{"compound": "MgCd2Zn3O6", "space_group": "C222", "system": "neutral Mg-on-Zn antisite (site 2 of 2), 24-atom cell", "method": "HSEsol", "calculated largest gap near E_F [eV]": 2.052, "calculated energy separation between the highest filled and lowest empty states [eV]": 2.052}
{"compound": "PbCd2SeTe2", "space_group": "Cm", "method": "PBEsol", "calculated largest gap near E_F [eV]": 0.976, "calculated energy separation between the highest filled and lowest empty states [eV]": 0.976}